Computed values

CrV₃O₈ [Cm, monoclinic]
functional: r2SCAN+U
valence-band effective DOS at 300 K: 6.9e+20 cm⁻³
energy separation to the next valence band of the same spin: 0.71 eV
energy offset to the valence-band maximum of the other spin channel: 2.40 eV

Na₂PuO₃ [C2/c, monoclinic]
functional: r²SCAN
valence-band effective DOS at 300 K: 3.3e+20 cm⁻³
energy separation to the next valence band of the same spin: 0.00 eV
energy offset to the valence-band maximum of the other spin channel: 2.22 eV

Sc₅Ni₉Si₇ [P-6, hexagonal]
functional: r²SCAN
⟨ε2^inter⟩ (800–2500 nm): 37

TlSCN (thallium thiocyanate) [Pbcm, orthorhombic]
functional: r²SCAN
average Bader volume of Tl: 29.7 Å3
average Bader volume of C: 11.1 Å3
average Bader volume of N: 19.2 Å3
average Bader volume of S: 26.9 Å3

Ca₂CuP₂ [C2/m, monoclinic]
functional: r²SCAN
stiffness matrix element C44: 46.7 GPa
stiffness matrix element C55: 61.3 GPa
stiffness matrix element C66: 30.3 GPa
stiffness matrix element C15: -19.5 GPa
stiffness matrix element C25: -2.9 GPa
stiffness matrix element C35: -6.2 GPa

SbTeAt [P3m1]
functional: r2SCAN+rVV10 shifted to the HSE06 gap
static refractive index n(0): 4.10
clamped-ion dielectric permittivity ε(∞): 16.8
refractive index n (λ = 589 nm): 5.20
Δn(λ → ∞): 0.315
refractive-index anisotropy at 589 nm: 0.247
direct absorption onset at α = 1 μm⁻¹: 1.04 eV

C₈H₂₂I₆N₂Sn₂ [C2/c, monoclinic]
functional: r2SCAN+rVV10
number of electrons in occupied 2p states per N atom: 3.7
N 2p-band center vs. VBM (occupied states): -8.90 eV
number of electrons in occupied 1s states per H atom: 0.6
H 1s-band center vs. VBM (occupied states): -5.90 eV
number of electrons in occupied 5s states per Sn atom: 1.9
Sn 5s-band center vs. VBM (occupied states): -5.23 eV

Zr2Se3S3 [Pm]
functional: r2SCAN+rVV10
computed minimum vertical gap between the valence and conduction bands: 0.94 eV

Tb₂Pd₂Sn [P4/mbm, tetragonal]
functional: r²SCAN
electric field gradient (EFG) Vzz at palladium nuclei: 13.2 ×10²¹ V/m²
ηQ(Pd): 0.00
magnitude of the Pd quadrupole coupling constant: 210 MHz
frequency of the uppermost Pd NQR line: 63.1 MHz
electric field gradient (EFG) Vzz at tin nuclei: 8.88 ×10²¹ V/m²
ηQ(Sn): 0.00

NaTl2MnCl5 [Cmc21]
functional: r2SCAN+U+rVV10
magnitude of the Mn quadrupole coupling constant: 14.9 MHz
frequency of the uppermost Mn NQR line: 4.18 MHz

Y₂Co₂IrB₆ [Cmmm, orthorhombic]
functional: r²SCAN
average Bader volume of Y: 12.6 Å3
average Bader volume of Co: 10.9 Å3
average Bader volume of Ir: 17.9 Å3
average Bader volume of B: 9.0 Å3

Sr₃Mg₂In₄ [C2/m, monoclinic]
functional: r²SCAN
bulk modulus K: 32 GPa

InGa₃O₆ [P-1, triclinic]
functional: r2SCAN shifted to the HSE06 gap
589 nm refractive index along an indicatrix axis inclined at 22° to b: 1.90
refractive index at 589 nm at 38° to the c axis: 1.91
n (E ∥ a, λ = 589 nm): 1.93

Sc4BBr3Cl2 [C2/m]
functional: r²SCAN
avg. Bader charge (Sc): 1.60 e
avg. Bader charge (B): -2.50 e
avg. Bader charge (Br): -0.78 e
avg. Bader charge (Cl): -0.78 e

TaNb2Sn [Ama2]
functional: r²SCAN
lightness in the CIE L*a*b* color space: 79
a* value: 0.00
colour coordinate b*: 3
CIELAB chroma: 3

Zn₂ScAsO₆ [C2/c, monoclinic]
functional: r²SCAN
computed minimum vertical gap between the valence and conduction bands: 2.97 eV

BaCaGa [C2/m]
functional: r²SCAN
real part ε1 of the complex permittivity for 633 nm light: -5.1
imaginary permittivity ε″ at 633 nm: 11

C₁₄H₂₀N₂O₃ [C2, monoclinic]
functional: r2SCAN+rVV10
average Bader volume of C: 8.7 Å3
average Bader volume of H: 5.6 Å3
average Bader volume of O: 16.3 Å3
average Bader volume of N: 13.0 Å3

NaLiRhCl₆ [P-31c, trigonal]
functional: r²SCAN
electric field gradient (EFG) Vzz at sodium nuclei: -0.17 ×10²¹ V/m²
ηQ(Na): 0.00
magnitude of the Na quadrupole coupling constant: 0.439 MHz
frequency of the uppermost Na NQR line: 0.220 MHz
electric field gradient (EFG) Vzz at lithium nuclei: 0.02 ×10²¹ V/m²
electric field gradient (EFG) Vzz at rhodium nuclei: 7.62 ×10²¹ V/m²

C₁₄H₁₇NO₂S₃ [P-1, triclinic]
functional: r2SCAN+rVV10 shifted to the HSE06 gap
static refractive index n(0): 1.79
clamped-ion dielectric permittivity ε(∞): 3.21
refractive index n (λ = 589 nm): 1.84
Δn(λ → ∞): 0.226
refractive-index anisotropy at 589 nm: 0.261
reciprocal dispersive power: 23

Na₃Y₂USe₆ [C2/m, monoclinic]
functional: r2SCAN+rVV10 shifted to the HSE06 gap
static refractive index n(0): 2.49
clamped-ion dielectric permittivity ε(∞): 6.22
refractive index n (λ = 589 nm): 2.17
Δn(λ → ∞): 0.299
refractive-index anisotropy at 589 nm: 0.156
direct absorption onset at α = 1 μm⁻¹: 1.16 eV

La₂Ru [P4₂/mnm, tetragonal]
functional: r²SCAN
average Bader volume of La: 30.5 Å3
average Bader volume of Ru: 35.2 Å3

La2Rh3Cu [R-3m]
functional: r²SCAN
number of electrons in occupied 5d states per La atom: 2.3
EF-referenced center of mass of the occupied La 5d partial DOS: -2.75 eV
number of electrons in occupied 4f states per La atom: 0.3
EF-referenced center of mass of the occupied La 4f partial DOS: -1.96 eV
number of electrons in occupied 4d states per Rh atom: 8.3
EF-referenced center of mass of the occupied Rh 4d partial DOS: -2.32 eV

Ag₆ThF₁₂ [R-3, rhombohedral]
functional: r²SCAN
electric field gradient (EFG) Vzz at silver nuclei: 3.42 ×10²¹ V/m²
ηQ(Ag): 0.28
electric field gradient (EFG) Vzz at thorium nuclei: 9.94 ×10²¹ V/m²
ηQ(Th): 0.00
magnitude of the Th quadrupole coupling constant: 747 MHz
frequency of the uppermost Th NQR line: 224 MHz